Simulation summary

With GGA-PBEsol, we obtain for Ga₆LaNi₃Pt [Amm2] a formation energy of -0.58 eV/atom.
With LDA, we obtain for GaMn₄Nb₄Ni₄Tl₃ [P4̄3m] (remark: not the ground state; doubtful) a formation energy of 0.15 eV/atom.
With GGA-PBEsol, we obtain for As₂Ca₄ClI [R3m] (R3m order with 10% unlike pairs) a formation energy of -1.34 eV/atom.
With GGA-PBEsol, we obtain for Ga₂Mn₂Si [P3̄m1] (spins ferromagnetic) a formation energy of -0.20 eV/atom.
With MACE-MPA-0 (machine-learned potential), we obtain for NbRh₆V [P6̄m2] a formation energy of -0.42 eV/atom.
Calculations on La₂Pd₄SiSn₃ [P4̄m2] with HSE yield a formation energy of -0.96 eV/atom.
With PBEsol+D3, we obtain for BaP₁₀Si₇ [P1] (remark: doubtful: it includes the strain energy of another functional's geometry) a formation energy of -0.33 eV/atom.
With RPA@PBEsol, we obtain for Al₂Co₃Ti [P4/mmm] (remark: doubtful: it includes the strain energy of another functional's geometry) a formation energy of -0.45 eV/atom.
Calculations on Mo₅Ni [Cmmm] with HSE yield a formation energy of 0.26 eV/atom.
Calculations on NbTaTi [P3m1] with MS1 yield a formation energy of 0.02 eV/atom.
With PET-OMat-S (machine-learned potential), we obtain for Hg₅Sn₃ [P4/mmm] a formation energy of 0.07 eV/atom.
Calculations on CrCs₃O₈ [I4̄2m] with AM05 yield a formation energy of -1.13 eV/atom.
With MS1, we obtain for Mn3Co4 [I4/mmm] (remark: doubtful: it includes the strain energy of another functional's geometry) a formation energy of -0.20 eV/atom.
With GGA-PBEsol, we obtain for PdSn₆ [P4/mmm] a formation energy of -0.14 eV/atom.
Calculations on Sn2W2S3Se5 [P3m1] with HSE (remark: doubtful: it includes the strain energy of another functional's geometry) yield a formation energy of -0.26 eV/atom.
Calculations on CdCu₂S₂Se₂Sn [Pc] with r²SCAN yield a formation energy of -0.49 eV/atom.